Simulation summary

Task: estimate the r²SCAN result for the strontium gallium arsenide Sr5Ga2As [I4/mcm].
Answer: net magnetic moment μ 0.29 μB/atom